W5Ta4 (C2/m) by DFT-r2SCAN → mean distance from the Ta site to its 8 nearest neighbours 2.809 Å